Simulation summary

We ran DFT-PBEsol on AgPtTi4 (space group P4/mmm) and found that its density of states within about 0.2 eV of the Fermi level is 0.583 states/eV per atom, its shear modulus (Hill average) is 56.11 GPa, its Young's modulus (Hill average) is 149.1 GPa, its elastic constant C11 is 213.1 GPa, its elastic constant C12 is 105.2 GPa and its elastic constant C13 is 129.4 GPa.
When Al6GaSb7 (space group I-4m2) is calculated with DFT (LDA), the mean electron mass is 0.20 electron masses.